First-principles data

1. HfZrGeSiO8 (Pm): DFT-PBE (remark: doubtful: the cell and its end members may not have kept one structure) formation energy referenced to the Pm phases of Hf2GeSiO8 and Zr2GeSiO8 0.539 meV atom⁻¹